- amorphous indium gallium zinc oxide with an atomic ratio of In:Ga:Zn = 2:3:1, O atom (bonded to 1 In and 2 Ga; to 2 In and 1 Ga without the defect; 2.40 Å from the defect) at interstitial H (charge -1; as H on metal; nearest metals Zn at 1.7 Å, Ga at 2.0 Å, In at 2.2 Å, In at 2.3 Å and Zn at 2.9 Å): r2SCAN meta-GGA (remark: such values missed their lab check; a learned potential made the glass; usually not the lowest form at this charge) ¹⁷O quadrupole coupling constant (C_Q) -3.92 MHz, η_Q 0.58
- HfZrO4 [Pc, no. 7], W-on-Hf substitution next to a H interstitial (W_Hf–H_i), M_tot = 1 μ_B at q = 0, M_tot = 2 μ_B at q = -1, metastable state at q = -1: HSE06 hybrid DFT (remark: such values missed their lab check) relaxation energy in charge state 0, from the equilibrium geometry of charge state -1 1.56 eV, Huang–Rhys factor in charge state 0, starting from the geometry of charge state -1 41, effective harmonic phonon energy of the q = 0 potential energy curve in the 0/-1 configuration coordinate diagram 34 meV, relaxation energy in charge state -1, from the equilibrium geometry of charge state 0 1.50 eV, Huang–Rhys factor in charge state -1, starting from the geometry of charge state 0 59, effective harmonic phonon energy of the q = -1 potential energy curve in the 0/-1 configuration coordinate diagram 22 meV
- bare Cu(100) slab, surface Cu atom (bonded to 8 Cu, and to 2 C of the adsorbate; 0.2 Å above the adsorbate-free surface's top heavy atom) beside intact adsorbed hexafluoroacetylacetone (enol), coverage 0.99 × 10¹⁴ cm⁻²: PBEsol ΔSCF on r²SCAN+rVV10 geometries (remark: its lab check passed, but had no case like this) E_B(Cu 2p3/2) (E_F = 0, calibrated to one experimental line) 932.70 eV, Cu 2p3/2 CLS relative to the substrate component -0.11 eV
- Ni2Si [Pnma], interstitial C next to a vacancy of Ni, vacancy on the 4c Ni site whose nearest neighbor is Si at 2.32 Å: r2SCAN meta-GGA defect relaxation volume (192-site supercell) 5.4 Å³, distance from the point-defect atom to the closest silicon atom 1.78 Å, offset of the C atom from the centre of the vacant lattice site 1.71 Å, QTAIM charge of the C defect atom -1.98 e
- LiF [Fm-3m, no. 225], under uniaxial tension along [100], all other stress components relaxed: r2SCAN meta-GGA lowest vibrational frequency of a small supercell strained 5% in tension (rigid translations removed, imaginary shown as negative) 4.97 THz, lowest vibrational frequency of a small supercell strained 7.5% in tension (rigid translations removed, imaginary shown as negative) 2.54 THz
- gaseous Pt(PF3)2, name: bis(trifluorophosphine)platinum: G0W0@ωB97X-D3(BJ)//ωB97X-D3(BJ) (remark: not checked against measurements) BE of occupied level 7 (levels counted from the highest, degeneracies grouped) 16.1 eV, BE of occupied level 8 (levels counted from the highest, degeneracies grouped) 16.6 eV, BE of occupied level 9 (levels counted from the highest, degeneracies grouped) 17.7 eV, BE of occupied level 10 (levels counted from the highest, degeneracies grouped) 18.9 eV, BE of occupied level 11 (levels counted from the highest, degeneracies grouped) 19.1 eV, BE of occupied level 12 (levels counted from the highest, degeneracies grouped) 19.7 eV
- the reaction CH3OH* → CH2OH* + H* on Mo(110) precovered with 2.9 (CH3)3CN per nm², 1.75 nm² cell: optB88-vdW//rev-vdW-DF2 (remark: the same calculation in rev-vdW-DF2 missed its lab check on clean surfaces' barriers; the clean surface's cell may differ in width) E_TS(covered) − E_TS(clean), both relative to the gas phase 0.45 eV
- gaseous GeCl4(NH3), name: amminetetrachlorogermanium: CCSD(T)//ωB97X-D3(BJ) (remark: not checked against measurements) vertical IE 10.88 eV, vertical electron affinity 0.60 eV, adiabatic electron affinity (optimised anion fragmented but still loosely held together) 1.87 eV, vertical detachment energy of the anion (weakly bound fragments) 3.59 eV
- Li_i in amorphous Ta40W35Si25, relaxed from the largest voids, site-averaged: RPBE on r²SCAN geometries (remark: not checked against measurements; a learned potential made the glass; the glass settled further at some sites) E_sol (ref. bulk Li) 0.86 eV
- a Ga vacancy near the interface of pseudomorphic Al0.5Ga0.5N on GaN(0001), 6.2 Å into the GaN from interface 1, the Ga face, (0001), of GaN against Al0.5Ga0.5N, at a site bonded to 4 N: HISS (remark: one site in one model; the defect moves or rebonds away from this site; a broken-symmetry spin state; the same calculation in HSE06 missed its lab check) effective correlation energy U_eff at charge state +2 -1.05 eV, effective correlation energy U_eff at charge state +1 0.93 eV
- the first transition state in the aqueous cleavage of the W-O bond of WO2(OH)-OWO2OH (a cluster model of WO3) by H2O2 (keeping its O-O bond), 3 further explicit waters, etchant at 1 mol/L, a path on which the metal first binds the new group; at this point: W-O forms: B3LYP-D4/C-PCM abs(ν_imag) 96 cm^-1
- hydrolytic cleavage of the indium–nitrogen bond of the InN model compound InF2(H2O)-NHIn(OH)2(H2O) by H2O in an aqueous medium, hydrolysis pathway, in pure water, 3 extra water molecules treated explicitly: ωB97M-V/C-PCM//B3LYP-D4 (remark: this method missed its lab check; the metal has fewer neighbors than in many solids, so may react far more easily than its film; the metal may hold too few waters; ωB97M-V's barriers on metals are below measured ones; forms with a further bridge, which can be much lower, were left out) Gibbs energy of activation at 25 °C taken as the largest increase from the reactants or any preceding minimum 70.6 kJ/mol, log10 of the per-bond transition state theory rate in s⁻¹ at 25 °C in pure H2O 0.4
- amorphous oxide of In and Zn in the atomic ratio 5:1, In atom (bonded to 5 O; to 6 O without the defect; 3.60 Å from the defect) at interstitial H (charge -1; as a hydroxyl; nearest metals In at 2.4 Å, Zn at 2.5 Å, In at 2.7 Å, In at 2.9 Å and In at 2.9 Å): r2SCAN meta-GGA (remark: not checked against measurements; a learned potential made the glass; it may ionize in a larger cell; metals trap two of the electrons, and in HSE06 such forms are almost never as stable as charge +1; without the cell's charged background, about 0.2 eV higher per unit of positive charge; with the core hole its sign may differ) In 1s BE shift (initial state only) vs. mean In BE of the defect-free film 0.25 eV, initial-state In 1s core-level binding energy shift relative to the same atom in the defect-free structure -0.18 eV
- B interstitial at the (110) twin boundary of MnP-type NiSi, areal solute density 1.47 atoms/nm²: r2SCAN meta-GGA (remark: not checked against measurements) ΔE_seg, most stable site, referenced to the like site in bulk NiSi (negative for binding) -0.56 eV
- O-precovered Rh(111) (10.2 O per nm²) with adsorbed RhH(CO)4, simulation cell of 1.57 nm² in the surface plane: RPBE//rev-vdW-DF2 (remark: the same calculation in rev-vdW-DF2 missed its lab check on clean surfaces; it may split as it lands; a bond is so stretched that an adsorbate may be little more than its pieces; an adsorbed state may be short-lived; the clean surface was searched harder than the layer; the clean surface's cell may differ in width) E_ads − E_ads(clean surface), positive if weaker 2.51 eV
- zinc-blende GaP [F-43m], Cd on Ga's site next to O on P's site, charge -1, spin 1/2, about C3v symmetry, nucleus: Ga with 1 O at 2.05 Å and 3 P at 2.38 to 2.40 Å, with the most spin, mean of 3 alike: HSE06 hybrid DFT (remark: this charge is never the stable one; probably depends on the cell's size) Voronoi spin population of the atom 0.107 electrons, integrated s spin density inside the atomic PAW sphere 0.040 electrons, site-projected net spin of p character (PAW sphere) 0.046 electrons, d-projected spin magnetization within the atom's PAW sphere 0.002 electrons
- layered hexagonal (held flat) AlN with Be on 12.5% of the cation sites and Ti on 12.5% of the cation sites, stress-free, one quasi-random Al36Be6Ti6N48 cell: HSE06 on r²SCAN+rVV10 geometries (remark: not checked against measurements) VBM position with the wurtzite VBM as zero, anion-aligned 1.05 eV, ΔE_c relative to wurtzite (anion-aligned) 0.23 eV
- 2H-AlN, Ga-on-Al substitution next to a missing Al atom (Ga_Al–v_Al), charge -2, spin 1/2, about Cs symmetry, nucleus: Al with 4 N at 1.80 to 1.93 Å, 3.8 Å from the atom with the most spin, mean of 2 alike: HSE06 hybrid DFT (remark: the isotropic part lacks core polarization) ²⁷Al principal hyperfine constant A_ii (smallest in magnitude) -0.88 MHz, aluminum-27 A-tensor principal value ranked second by magnitude -1.78 MHz, largest-magnitude principal component of A(²⁷Al) -1.88 MHz
- Si–O scission (cluster: Si(OSiH3)(CH3)2-OSiH3, model for: low-k SiCOH, etchant: aq. F⁻), explicit solvation by 3 further H2O, 1 mol dm⁻³ etchant, by an associative mechanism: LC-ωPBE-D3(BJ)/SMD//B3LYP-D4 (remark: this method missed its lab check; the change with temperature is unreliable) log10 of the reaction rate per bond in 1/s from the Eyring equation at 80 °C with 1 M etchant -2.8
- CH3CH2I* → CH3CHI* + H*, Ir(111), 2.5 Me-amd nm⁻² precoverage, 1.61 nm² cell, Me-amd: N,N'-dimethylacetamidinate: rev-vdW-DF2 stretched C-H bond length in the TS geometry (bond breaking) 1.29 Å, modulus of the imaginary harmonic frequency of the transition structure on a rigid slab 295 cm^-1, q_Bader(ads) at the TS 0.11 e, zero-point energy contribution to the forward activation barrier -0.10 eV
- amorphous indium gallium zinc oxide with an atomic ratio of In:Ga:Zn = 1:1:2, O atom (neighbours Zn at 1.98 Å (which has 4 O), Zn at 2.00 Å (4 O), In at 2.15 Å (5 O), In at 2.25 Å (6 O); 2.56 Å from the defect) at an O vacancy (charge 0; the missing O was bonded to 1 In and 2 Zn; nearest metals Zn at 1.6 Å, Zn at 1.6 Å, In at 2.1 Å, Zn at 2.8 Å and In at 3.0 Å): r2SCAN meta-GGA (remark: not checked against measurements; a learned potential made the glass; with the core hole its sign may differ) O 1s BE shift (initial state only) vs. mean O BE of the defect-free film -0.42 eV, initial-state O 1s core-level binding energy shift relative to the same atom in the defect-free structure 0.23 eV
- amorphous oxide of Ga and Zn in the atomic ratio 1:1, Zn atom (bonded to 4 O; 2.36 Å from the defect) at interstitial H (charge -1; as a hydroxyl; nearest metals Zn at 2.4 Å, Zn at 2.4 Å, Zn at 2.6 Å, Zn at 2.7 Å and Zn at 3.2 Å): HSE06 on r²SCAN geometries (remark: such values missed their lab check; a learned potential made the glass; metals trap two of the electrons; includes a lasting rearrangement of the glass) C_Q (e²qQ/h) of ⁶⁷Zn 39.6 MHz
- hydroxylated monoclinic HfO2(-111), with 2.3 terminal OH, 2.3 bridging OH and 2.3 H2O per nm², recoil ejection of H from the surface, outermost H coordinated to 1 O of the surface, kicked straight out along the normal, lateral cell area 1.31 nm², 0 K: r²SCAN+rVV10 on r²SCAN geometries (remark: not checked against measurements) E_removal (neutral H to infinite separation, unrelaxed) 5.12 eV
- amorphous oxide of In and Zn in the atomic ratio 2:1, In atom (bonded to 4 O; 2.90 Å from the defect) at interstitial H (charge -1; as a hydroxyl; nearest metals Zn at 2.1 Å, Zn at 2.4 Å, In at 2.7 Å, In at 2.8 Å and In at 2.9 Å): HSE06 on r²SCAN geometries (remark: such values missed their lab check, which had only other elements; a learned potential made the glass; it may ionize in a larger cell; metals trap two of the electrons, and in HSE06 such forms are almost never as stable as charge +1) ¹¹⁵In quadrupolar coupling constant C_Q -370 MHz
- Si(110)–SiO2 interface, Si atom (bonded to 1 H at 1.60 Å, 1 O at 1.61 Å and 2 Si at 2.29 to 2.33 Å; bonded to the added H; 1.2 Å into the Si from the interface) at interstitial H (charge +1; 1.7 Å into the Si from the interface) in a stack: HSE06 ΔSCF (remark: atoms' shifts narrowly missed their lab check; one small model of the interface; the frozen core made Si's shifts 12% too large in test molecules) change in the same atom's Si 2p binding energy on introducing the defect 1.41 eV
- CH2CC(ads) → CHCC(ads) + H(ads) on HfN(100) with mixed Hf/N termination: harmonic transition-state theory on RPBE//rev-vdW-DF2 log₁₀ of the forward rate constant k_f (s⁻¹) at 200 °C -0.7, log₁₀ of the forward rate constant k_f (s⁻¹) at 300 °C 1.7, log₁₀ of the forward rate constant k_f (s⁻¹) at 400 °C 3.5, log10 of the reverse rate constant in s⁻¹ at 300 °C, per site at unit coverages 4.5
- amorphous Ga-Zn oxide (Ga:Zn = 2:1), O atom (bonded to 2 Ga and 1 Zn; 3.06 Å from the defect) at an O vacancy (charge 0; the missing O was bonded to 2 Ga and 1 Zn; nearest metals Ga at 1.5 Å, Ga at 1.6 Å, Zn at 3.3 Å, Ga at 3.3 Å and Ga at 3.5 Å): r2SCAN meta-GGA (remark: not checked against measurements; a learned potential made the glass; with the core hole its sign may differ) O 1s BE shift (initial state only) vs. mean O BE of the defect-free film -0.70 eV, initial-state O 1s core-level binding energy shift relative to the same atom in the defect-free structure -0.38 eV
- otherwise clean GaAs(111)B-2×2, reaction C(CH3)3* → H* + CH2C(CH3)2(g) (β-hydride elimination; the group's β H atom goes to the As atom that bore the alkyl) at two atoms of one trimer (As-C(CH3)3 and bare As), 1.66 nm² slab cell: r²SCAN+rVV10 (remark: other bonds change too; the initial surface has a lower form) zero-point correction to ΔE_rxn, to the separated products -0.17 eV
- O vacancy with added F near the amorphous HfO2/amorphous Al2O3 interface, 0.9 Å from interface 1 on the amorphous HfO2 side: r2SCAN meta-GGA (remark: one site in one model; shallow levels aren't counted) charge state stable throughout the band gap of amorphous HfO2 1 e
- the aqueous cleavage of the Si-O bond of Si(OSiH3)2(NH2)-OSiH3 (a cluster model of silicon oxynitride) by H3PO4, 3 further explicit waters, etchant at 1 mol/L, a second alternative to the lowest path found, associative path: ωB97M-V/SMD//B3LYP-D4 (remark: this method missed its lab check) Gibbs energy of activation at 25 °C taken as the largest increase from the reactants or any preceding minimum 58.0 kJ/mol
- gas-phase TaH(CH3O)4···BH3 adduct formed prior to ligand exchange to TaH2(CH3O)3 and BH2OCH3, spin multiplicity 1: PBE0-D3(BJ)//ωB97X-D3(BJ) (remark: not checked against measurements) enthalpy at 298 K with respect to the infinitely separated reactants -174.1 kJ/mol
- Si0.5Ge0.5(100)-(2×1):H with one H per dimer atom, Cl atom (in Cl3Si; bonded to Si; one of 3 alike) of the adsorbed product of the step Si-H* + SiCl4 → Si-SiCl3* + HCl, coverage 0.82 × 10¹⁴ cm⁻²: r²SCAN+rVV10 (remark: one random arrangement of the alloy; the product may have lower forms) d(Cl–Si) 2.05 Å, vertical position with respect to the top non-H surface atom prior to adsorption 3.0 Å